Within optB88-vdW on rev-vdW-DF2 geometries, an ordered monolayer of the thiol C2H6S (R-SH → RS* + H*, R = ethyl, H* on a surface anion) on bare anatase TiO2(101) (5.17 molecules per nm², 2 per cell) (remark: not checked against measurements; protons moved, so the layer isn't quite the equation's product) is found to have an energy change per molecule on reaction of the gas with the uncoated surface (negative if energy is released) of -0.99 eV.